When Co3NiAg2Al15 (Cm) is calculated with r²SCAN (remark: doubtful: it includes the strain energy of another functional's geometry), the enthalpy of mixing ΔH_mix from the R3m end members CoNiAl₅ and CoAgAl₅ is 14.95 meV atom⁻¹.